Simulation summary

Zr4Si2CN (space group #164), biaxial ε_∥ = -0.75%, (0001) plane by HSE06 => computed band gap 0.0 eV
Ca3GaN3 (calcium gallium nitride) (space group #123) by RPA@r²SCAN => E_f -0.7 eV per atom